Lu₃HfPt₄Sn₄ [#189], (0001) facet by DFT-r2SCAN -> surface formation energy 1.51 J m⁻²
PtBe₄Al [#187], (213̄0) facet by DFT-r2SCAN -> surface formation energy 1.62 J m⁻²
Cu₁₁Zn₃GeS₁₅ [#8], (0 0 1) facet by DFT-r2SCAN -> surface formation energy 0.37 J m⁻²
FeTe₂ (iron ditelluride) [#205], (1 0 0) facet by r2SCAN+rVV10 -> surface formation energy 0.51 J m⁻²
V₂CrMnSi [#160], (011̄5) facet by DFT-r2SCAN (remark: may be polar) -> surface formation energy 2.28 J m⁻²
Sc₂Ru₃In [#164], (112̄0) facet by DFT-r2SCAN -> surface formation energy 1.84 J m⁻²
Ga₂Nb₄O₁₃ [#12], (0 1 0) facet by DFT-r2SCAN -> surface formation energy 0.95 J m⁻²
ZnGaAl₂ [#166], (0001) facet by r2SCAN+rVV10 -> surface formation energy 0.70 J m⁻²
Sc2OS [P63/mmc], (0001) surface by r2SCAN+rVV10 -> surface formation energy 1.20 J m⁻²
RePt2 [P-3m1], (01-12) surface by DFT (LDA) -> surface formation energy 2.47 J m⁻²
KLa₂Sc₂Ru₂As₂O₅ [#139], (1 0 1) facet by DFT-r2SCAN -> surface formation energy 1.28 J m⁻²
SnWS₂ [#194], (0001) facet by r2SCAN+rVV10 -> surface formation energy 0.15 J m⁻²
Y₃Th₆N₈ [#162], (21̄1̄1) facet by DFT-r2SCAN -> surface formation energy 1.23 J m⁻²
GeSb₂ [#164], (011̄2) facet by r2SCAN+rVV10 -> surface formation energy 0.50 J m⁻²
NaIO3 [R3c], (20-25) surface by DFT-r2SCAN (remark: perhaps lowered by a distortion) -> surface formation energy 0.41 J m⁻²
Mg₂RuPtIn₂ [#134], (2 1 0) facet by DFT-r2SCAN -> surface formation energy 1.30 J m⁻²